Calculated properties

substitutional Co on Al sites at the (101)[010] symmetric tilt grain boundary of θ-phase CuAl<sub>2</sub>, substituting on the most open Al site, one solute atom per 0.92 nm² | r2SCAN (remark: not checked against measurements; a lower structure of the clean boundary exists; the solute relaxes over 1 Å off that site) | solute binding energy relative to a substitutional site in bulk CuAl<sub>2</sub>, negative if bound -0.04 eV